First-principles data

Task: estimate the r2SCAN with semicore states result for an O atom (bonded to 1 In, 1 Ga and 2 Zn at 1.85 to 2.28 Å) in low-density amorphous InGaZnO₄ (5.53 g/cm³) (defect-free, melt-quenched sample 1) (remark: such values missed their lab check; a learned potential made the glass).
Answer: ¹⁷O QCC (C_Q) 2.95 MHz